Calculated properties

formula & space group & case & theory & computed VBM–CBM gap [eV] & measured \\
\hline
ordered Ga$_{0.5}$Al$_{0.5}$ & C2/m & (001)-plane biaxial strain: +3% & LDA & 0.0 & - \\
Al$_{3}$PNSb & P3m1 & - & PBEsol & 0.0 & - \\
carbon dioxide (CO$_{2}$) & Fd$\bar{3}$m & - & HSEsol & 5.9 & - \\
KNaO & F$\bar{4}$3m & 20 GPa & GW (G0W0@PBE) & 4.5 & - \\
ReSSe & - & 2D sheet, in the VSSe lattice & LDA & 0.0 & - \\
h-BN & P63/mmc & -1% biaxial strain in the (0001) plane & GW (G0W0@PBE) & 5.2 & unstrained BN (hexagonal, P63/mmc): band gap 5.9 eV \\
Al$_{2}$NP & R3m & (0001)-plane biaxial strain: +1.5% & PBEsol & 0.0 & - \\
Cr2ZrCN2 & I4mm & - & LDA & 0.0 & - \\